Simulation summary

According to r2SCAN shifted to the HSE06 gap, CsS2IO8 in C2/m, No. 12 has a n_∞ of 1.71, an ion-clamped dielectric constant of 2.93, a RI at 589 nm of 1.75, a long-wavelength birefringence of 0.285, a birefringence at a wavelength of 589 nm of 0.325 and a reciprocal dispersive power of 24.